DFT results

K4NaLi3S2Se2 (Fmm2) | PBEsol | mean clamped-ion dielectric constant: 3.881 | long-wavelength index of refraction (isotropic average): 1.970